Computed values

formula; symmetry; functional; net magnetization [Bohr magnetons per atom]
TaMoCo4Al2; P4/mmm; LDA (VWN); 0.46